Computed values

Task: estimate the r2SCAN result for tetragonal Co4Nb5W (P4/mmm, tetragonal) (+0.75% uniaxial deformation along [001]).
Answer: volume 14.7 Å³/atom